DFT results

Within r²SCAN+rVV10, triclinic Al4As2Se3 in P1, #1 is found to have a formation energy per atom of -0.8 eV/atom. Within r²SCAN+U, orthorhombic Fe2Ti8O19 in Amm2, #38 is found to have a formation energy per atom of -3.0 eV/atom. Within r²SCAN0, alpha-B2O3 in P3121, #152 is found to have a theoretical band gap E_g of 9.9 eV. In experiments on it, the band gap is 9.0 eV (α, hexagonal). tetragonal Sr3PtN2S2 in P4/mmm, #123 was studied in r2SCAN, where its formation energy per atom equals -1.3 eV/atom. Within r2SCAN, hexagonal Nb2Fe3Cu in P63/mmc, #194 is found to have a magnetic moment per atom of 0.0 μ_B/atom. AuSiNS in Pc was studied in r²SCAN+rVV10, where its average volume per atom equals 16 A^3/atom. orthorhombic Ta2ON2 in Pnma, #62 was studied in r2SCAN, where its average volume per atom equals 12 A^3/atom. cubic TaV2In in F-43m, #216 was studied in r2SCAN, where its D_calc equals 9.79 g/cc, its energy above the lowest-energy combination of other phases equals 255 meV/atom, its E_coh equals 4.79 eV/atom and its total DOS at the Fermi energy equals 0.21 per eV per atom. tetragonal Lu2TiO5 in I-4, #82 was studied in r²SCAN+U, where its magnetic moment per atom equals 0.0 μ_B/atom. tetragonal Mn4Pd3Pt (110) in I4/mmm, #139 was studied in r2SCAN, where its γ_surf equals 1.8 J/m². Within r2SCAN, YCo4Cu in P-6m2 is found to have an average volume per atom of 14 A^3/atom. Within r²SCAN+rVV10, rhombohedral PtSnO in R32, #155 is found to have a theoretical minimum direct band gap of 1.10 eV. InVMo2Se6 in P3m1 (double counting: fixed, bands: pbesol, kelvin: 600) was studied in PBEsol+DMFT at 600 K with a fixed double counting, paramagnetic, where its paramagnetic DMFT band gap equals 0.0 eV, its m*/m_band (DMFT) equals 1.50, its Sommerfeld coefficient γ per formula unit from DMFT equals 8.1 mJ/(mol K²), its largest long-lived local moment of the paramagnet along a single axis from dynamical mean-field theory equals 0.70 Bohr magnetons and its maximum root-mean-square z component of the instantaneous local moment in DMFT equals 2.01 Bohr magnetons. Within r²SCAN+U, orthorhombic CoSc2ZrO6 in Ibca, #73 (remark: the magnetic order is undecided) is found to have a maximum local moment m_max of 2.63 Bohr magnetons and a magnetic energy difference ΔE = E_other − E_FM (lowest-energy other order) of -1 meV per magnetic atom. HfTiC2 in R-3m was studied in r2SCAN, where its incompressibility equals 250 GPa. Co2Zr2TaN5 in Cm was studied in r²SCAN+rVV10, where its maximum local moment m_max equals 1.94 Bohr magnetons, its volume magnetization μ_0M equals 0.00 T and its magnetic energy difference ΔE = E_other − E_FM (lowest-energy other order) equals -48 meV per magnetic atom.